Computed values

- bare 4H-SiC(11-20), surface Si atom (bonded to 3 C, and to O of the adsorbate; 0.1 Å below the adsorbate-free surface's top heavy atom; one of 3 alike) beside adsorbed atomic O, coverage 0.93 per nm²: r2SCAN on r2SCAN+rVV10 geometries (remark: a bond of the surface opens) Bader charge of Si (ground state) 2.70 e, Bader charge of Si (with the core hole, counting its charge) 1.78 e, range of the initial-state Si 2p3/2 shifts over the like atoms (highest less lowest) 0.19 eV
- substitutional Si on the Nb site in amorphous Ni60Nb40, average over sites: r2SCAN meta-GGA (remark: a learned potential made the glass) Bader charge of Si -0.30 e, Bader volume of Si 15.7 Å³, magnetic moment of Si 0 μB, distance from Si to its nearest atom 2.43 Å
- wurtzite AlN (P63mc), Sc on Al's site next to Si on Al's site, charge -1, atom: Si with 3 N at 1.78 to 1.83 Å, 1 Al at 2.56 Å and 1 Sc at 2.59 Å, part of the defect: r2SCAN meta-GGA Bader charge of Si (ground state) 1.84 e
- additional silicon atom in the amorphous Ta40W35Si25 matrix, initially placed in the largest voids and relaxed, averaged over sites: r2SCAN meta-GGA (remark: a learned potential made the glass) Bader charge of Si (at the easiest hop's saddle) -0.70 e, Bader volume of Si (at the easiest hop's saddle) 15.9 Å³, magnetic moment of Si (at the easiest hop's saddle) 0 μB, distance from Si to its nearest atom (at the easiest hop's saddle) 2.33 Å